{"formula": "IrPb", "sg": "P63/mmc", "xc": "rev-vdW-DF2", "density of states within about 0.4 eV of the Fermi level [states/eV per atom]": 0.849}
{"formula": "Mg4Hg2Se4TeS", "sg": "Cm", "xc": "PBEsol", "remark": "doubtful", "hole mass (harmonic mean over directions) [m_e]": 0.247}
{"formula": "IrNi", "sg": "Pm-3m", "xc": "PBEsol", "remark": "without LO-TO splitting", "top optical phonon [cm-1]": 242}
{"formula": "GaIn2BP4", "sg": "Pm", "xc": "SCAN0", "calculated smallest direct gap [eV]": 1.942}
{"formula": "ordered Si0.5Sn0.25Ge0.25", "sg": "Cc", "case": "ε_[001] = -2%, uniaxial", "xc": "LAK", "volume [Å³/atom]": 24.6}
{"formula": "InAlPSb", "sg": "P2221", "case": "at the lattice parameters of InAlAsSb", "xc": "PBEsol", "mean distance to the nearest neighbour [Å]": 2.567, "mean distance from the P site to its 4 nearest neighbours [Å]": 2.556}
{"formula": "ordered ZrSe0.75S1.25", "sg": "Cm", "xc": "optB88-vdW", "mean electron mass [m_e]": 0.58}
{"formula": "Nb4SiC2P", "sg": "P-6m2", "xc": "r2SCAN", "resistivity from phonons at 300 K (in the basal plane) [μΩ cm]": 26.21, "resistivity from phonons at 300 K (along c) [μΩ cm]": 21.35, "electron-phonon coupling constant λ": 0.429, "electrons' mean free path at 300 K [nm]": 7.265}